DFT results

3-atom Cu cluster on bare hexagonal La2O3(0001), non-reacted adsorption configuration
functional: r2SCAN+rVV10
remark: this method missed its lab check
energy of the heaped or upright form less the flat-lying form: 0.39 eV

Mg replacing Al at the 180° (10-10) DW in wurtzite-phase AlN, zigzag IDB* kept flat while moving past a defect of charge -1, one per 92 Å² of wall, crystal biaxially strained by -2% in the basal plane
functional: r2SCAN+rVV10
remark: not checked against measurements
DW migration barrier, defect-free, same wall area: 3.814 eV

gas-phase oxidative addition Ru(chd)(CO)2 + NH3 → RuH(NH2)(chd)(CO)2, chd: 1,3-cyclohexadiene
functional: transition-state theory with Eckart tunneling on ωB97M-V//ωB97X-D3(BJ)
remark: this method missed its lab check on rates; part of the path wasn't followed, so the barrier may be higher; may be far slower at low pressure
log10 of the fraction of collisions leading to reaction at 100 °C (high-pressure limit): -17.6
log10 of the fraction of collisions leading to reaction at 200 °C (high-pressure limit): -14.9
log10 of the fraction of collisions leading to reaction at 300 °C (high-pressure limit): -13.0
log10 of the fraction of collisions leading to reaction at 400 °C (high-pressure limit): -11.7

near-interface O vacancy with both H and F added, for a-HfO2 on a-InGa3Zn2O8, 0.2 Å into the a-HfO2 from interface 1
functional: DFT-r2SCAN
remark: one site in one model; shallow levels aren't counted
most stable charge state over the full EF range of the a-InGa3Zn2O8 bandgap: 2 e

amorphous Ru46W28N26, without spin, neighbours within 0.45 Å of the summed covalent radii
functional: DFT-r2SCAN
remark: a learned potential made the glass
average CN of Ru around N: 1.92
average CN of W around N: 2.80
average CN of N around Ru: 1.07
average number of Ru neighbors around Ru: 6.60
average CN of W around Ru: 4.31
average CN of N around W: 2.61

antipolar orthorhombic (Pbca) ZrO2 with Ti on 25% of the cation sites, stress-free, one quasi-random Zr24Ti8O64 cell
functional: DFT-r2SCAN
remark: not checked against measurements
shortest edge length of the pseudo-cubic unit cell: 4.959 angstrom
intermediate edge length of the pseudocubic cell: 5.031 angstrom
maximum pseudocubic lattice parameter: 5.198 angstrom

CoF2⁻ formation by electron attachment to gas-phase CoF2Cl with loss of a neutral chlorine atom
functional: B2GP-PLYP-D3(BJ)//ωB97X-D3(BJ)
remark: not checked against measurements; spin-contaminated
thermochemical onset at 0 K: 0.04 eV

Zn on Al's site near the interface of amorphous Al2O3 on amorphous InGaZn4O7, 0.4 Å into the amorphous InGaZn4O7 from interface 1, at a site bonded to 5 O
functional: TASK
remark: one site in one model; shallow levels aren't counted
most stable charge state over the full EF range of the a-InGaZn4O7 bandgap: -1 e

Pd adatom on free-standing monolayer h-BN
functional: rev-vdW-DF2
remark: not checked against measurements
defect formation energy in the neutral charge state, with the Pd chemical potential set by fcc Pd: 2.89 eV

CH3I* on Al-terminated RuAl(100)
functional: rev-vdW-DF2
remark: this method missed its lab check on binding energies
Gibbs adsorption energy within the harmonic approximation at 200 °C and 10 Pa: 0.58 eV
Gibbs adsorption energy within the harmonic approximation at 300 °C and 10 Pa: 0.79 eV
Gibbs adsorption energy within the harmonic approximation at 400 °C and 10 Pa: 0.99 eV

free-standing (010) slab of polar orthorhombic (Pca21) HfO2 with 6 cation layers, polar axis ∥ c, biaxial strain ε = -1.5%, uncapped
functional: r2SCAN+rVV10
remark: not checked against measurements
mean d(M–O_2c) at the surface: 2.02 angstrom
average Bader charge on surface O atoms bonded to 2 cations: -1.27 e
mean d(M–O_3c) at the surface: 2.07 angstrom
average Bader charge on surface O atoms bonded to 3 cations: -1.31 e
mean d(M–O_4c) at the surface: 2.19 angstrom
average Bader charge on surface O atoms bonded to 4 cations: -1.34 e

Pca2₁ HfO2 with 3.12% Mg on cation sites, compensated by vacancies on 1.56% of O sites, σ = 0, single SQS configuration, Hf31MgO63
functional: DFT-HSE06
remark: not checked against measurements
mean optical dielectric constant: 4.35

gas-phase reaction Hf(N(CH3)2)4 + cyclo[NHSiH2NHSiH2] → Hf(NHSiH2NHSiH2N(CH3)2)(N(CH3)2)3, second reactant: a molecular model of a silazane ring of two Si; surface modeled: silicon nitride
functional: r2SCAN-D4//ωB97X-D3(BJ)
remark: not checked against measurements; the new group bends back onto the metal, which a surface may not allow; a structure keeps a stray imaginary mode; the bond is only partly broken in the product
ΔH_rxn at 298 K: -132.1 kJ mol⁻¹

anatase TiO2 (100) (bulk I41/amd, free-standing slab, 8 cation layers), 2×1 surface unit cell, area 72 Å², H2O adsorbed on both sides, 7 on each
functional: LDA on r2SCAN+rVV10 geometries
remark: the same calculation in r2SCAN+rVV10 missed its lab check
γ_surf (mean of both faces, relative to the crystal and free H2O at 0 K): -0.98 J/m²
mean H2O uptake energy per molecule, relative to the adsorbate-free film (negative if downhill): -1.207 eV

a-InGaZnO (In:Ga:Zn = 5:1:6), Zn atom (bonded to 4 O; 2.78 Å from the defect) at interstitial H (charge +1; as a hydroxyl; nearest metals In at 2.5 Å, In at 2.7 Å, In at 2.7 Å, Zn at 2.8 Å and Zn at 3.0 Å)
functional: DFT-r2SCAN
remark: not checked against measurements; a learned potential made the glass; without the cell's charged background, about 0.2 eV higher per unit of positive charge; with the core hole its sign may differ
initial-state Zn 1s core-level binding energy shift relative to the Zn average in the defect-free film: -0.17 eV
initial-state Zn 1s core-level binding energy shift relative to the same atom in the defect-free structure: -0.08 eV

one Ta atom on a substrate-free GaS single layer with an isolated S vacancy in the uppermost S plane, at the transition state for crossing the sheet
functional: r2SCAN+rVV10
remark: the top is a crossing of two electronic states
deformation energy, E_def, of the 2D sheet: 0.91 eV